Computed values

r2SCAN gives B12CsHf3Ta2 (space group Pbcm) a ΔHf of -0.77 eV/atom.

r2SCAN+U predicts that Mo2O4Si (space group Fddd) has a ΔHf of -2.05 eV/atom.

r2SCAN+rVV10 gives Cd3I5 (space group P-3m1) a ΔHf of -0.65 eV/atom.

HSE06 gives HfO12V4 (space group R3c) a ΔHf of -2.59 eV/atom.

HSE06 gives wolframite-type O4ScTa a ΔHf of -3.34 eV/atom.

r2SCAN+rVV10 gives PbLu2Se4 (space group Pnma) a ΔHf of -1.68 eV/atom.

r2SCAN predicts that Hf3O8Sn2 (space group P2_1/c) has a ΔHf of -3.03 eV/atom.

r2SCAN predicts that Bi2CaPbTe5 (space group P3m1) has a ΔHf of -0.51 eV/atom.

rev-vdW-DF2 gives I4O3Pr4 (space group Pmm2) a ΔHf of -2.46 eV/atom.

HSE06 predicts that AsInLa2N2 (space group P6_3mc) has a ΔHf of -1.04 eV/atom.

r2SCAN+rVV10 gives Bi2Sr9Te6 (space group P-1) a ΔHf of -1.74 eV/atom.

r2SCAN predicts that AgO3Ta (space group R-3c) has a ΔHf of -2.24 eV/atom.

r2SCAN+rVV10 predicts that AgAsLi2 (space group Cmcm) has a ΔHf of -0.50 eV/atom.

r2SCAN predicts that Nb2O8RbTa (space group P2/c) has a ΔHf of -2.87 eV/atom.

r2SCAN predicts that KMg3ScSb4O15 (space group P-3) has a ΔHf of -2.21 eV/atom.

r2SCAN+U gives In3NiO16V4 (space group P-1) a ΔHf of -2.07 eV/atom.

r2SCAN predicts that O8Th3Zr (space group R-3m) has a ΔHf of -4.03 eV/atom.

HSE06 predicts that BaGe3O7 (space group P2_1) has a ΔHf of -1.98 eV/atom.

HSE06 gives tetragonal O3SrTi a ΔHf of -3.27 eV/atom. When O3SrTi (Pm-3m) is measured, the formation enthalpy is -1672.4 kJ/mol (298 K).

r2SCAN gives Li5Se12Ta6 (space group P-31m) a ΔHf of -1.14 eV/atom.

r2SCAN predicts that AsOsP (space group Pbca) has a ΔHf of -0.29 eV/atom.

r2SCAN predicts that CaHfO8Pa2 (space group P-42m) has a ΔHf of -3.84 eV/atom.

r2SCAN+U predicts that FeGe3KO8 (space group P-1) has a ΔHf of -1.90 eV/atom.

r2SCAN gives CIPS (CuInP2S6) a ΔHf of -0.45 eV/atom.

PBEsol gives CoSiZr (space group P-62m) a ΔHf of -0.86 eV/atom.

HSE06 gives Ba16CuO48Sr7U8 (space group P-1) a ΔHf of -3.14 eV/atom.

r2SCAN predicts that Ni7Ti2 (space group C2/m) has a ΔHf of -0.33 eV/atom.

HSEsol predicts that Zn2Ga2S5 (space group P1) has a ΔHf of -0.87 eV/atom.

r2SCAN gives B8C4Nb3Ti5 (space group R-3m) a ΔHf of -0.96 eV/atom.

r2SCAN gives CdHg5Nb3Ta18Ti3 (space group Cmm2) a ΔHf of 0.02 eV/atom.

r2SCAN+U gives As2FeGaO8 (space group C2) a ΔHf of -1.62 eV/atom.

r2SCAN+U gives Mn3O12Ra2Rb2Te (space group P-3m1) a ΔHf of -2.07 eV/atom.